Calculated properties

Calculations on N<sub>2</sub>H<sub>4</sub>(ads) → 2 NH<sub>2</sub>(ads) on Mo(321) with 6.3 preadsorbed I atoms per nm² (surface cell area 1.11 nm²) with harmonic transition-state theory on r²SCAN+rVV10//rev-vdW-DF2 (remark: the same calculation in rev-vdW-DF2 missed its lab check on clean surfaces' barriers; the barrier may be too high, as the path starts above the reactants' lowest state; any barrier to entering the layer is left out) yield a common logarithm of the reaction probability per surface collision from the gas phase at 300 °C, layer blocking not included of 0.0.